Simulation summary

| Crystal | System | Functional | Remark | (+/−) thermodynamic transition level below the conduction band edge [eV] |
|---|---|---|---|---|
| F_O in a-InGaZnO<sub>4</sub> | O site, original bond lengths 1.89 Å (Ga), 1.95 Å (Zn), 2.12 Å (In) | r2SCAN meta-GGA | a learned potential made the glass; not checked against measurements; one site in one model | -1.46 |